Computed values

Task: estimate the r2SCAN+rVV10 result for Sn on the As site in As$_{2}$Se$_{3}$ [C2/m] (on the 4i site with 6 Se neighbours at a mean 2.68 Å).
Answer: no. of unpaired electrons for defect charge +1 0.0, no. of unpaired electrons for defect charge 0 1 and Sn site-projected magnetic moment inside the PAW augmentation sphere, defect charge 0 0.15 μ_B